Li2GeTeO6 (space group R3), neutral O vacancy / hybrid DFT (HSE06) / net moment change per monovacancy (ΔM_vac) 0.00 μ_B
Zr-Hg compound Zr3Hg (space group Pm-3n), (2 2 1) surface plane / DFT (r2SCAN) / vacuum work function 3.6 eV